Calculated properties

3C-SiC, Co-on-Si substitution, 3C polytype, charge -1, spin 2, about D2d symmetry, nucleus: C with 4 Si at 1.87 to 1.89 Å, 4.77 Å from the atom with the most spin, mean of 8 alike by r2SCAN on HSE06 geometries → Voronoi spin population of the atom 0.017 electrons
polar orthorhombic HfO2 (No. 29), C-Si pair (C_O–Si_Hf), charge -1, spin 1/2, on the O site with 4 Hf at a mean 2.18 Å, about C1 symmetry, nucleus: Hf with 6 O at 2.04 to 2.25 Å and 1 C at 2.32 Å, 2.32 Å from the atom with the most spin by DD-PBE0 on HSE06 geometries (remark: this charge is never the stable one; the electron may be partly the host's own) → Voronoi spin population of the atom 0.045 electrons
diamond cubic Si (Fd-3m), C on Si's site next to Te on Si's site, charge +1, spin 1/2, about C3v symmetry, nucleus: Si with 4 Si at 2.35 to 2.36 Å, 5.51 Å from the atom with the most spin, mean of 3 alike by PBEsol on HSE06 geometries (remark: sensitive to the k-mesh) → Voronoi spin population of the atom 0.011 electrons
ZrHfO4 (No. 7), Al-Ta pair (Al_Zr–Ta_Hf), polar orthorhombic phase, Hf and Zr in alternate (001) planes, charge -1, spin 1/2, about C1 symmetry, nucleus: Ta with 7 O at 2.01 to 2.29 Å, part of the defect and with the most spin by r2SCAN on HSE06 geometries → Voronoi spin population of the atom 0.640 electrons